PBEsol predicts that CuHg(SeO₃)₂ (space group P2₁/c) has a theoretical minimum direct energy gap of 0.84 eV.